{"compound": "Cu2 Lu2 S5 Se1 Sr2", "space_group": "Cm, no. 8", "method": "WC", "remark": "doubtful: it includes the strain energy of another functional's geometry", "energy of mixing from SrLuCuSe3 and SrLuCuS3 in the Cmcm structure [meV/atom]": -3.522}